First-principles data

At the vdW-DF-C09 level, LuAg2In (Fm-3m) shows a DOS within ~0.2 eV of EF of 0.360 states/eV per atom and a Fermi velocity averaged over the Fermi surface of 7.723 10⁵ m/s.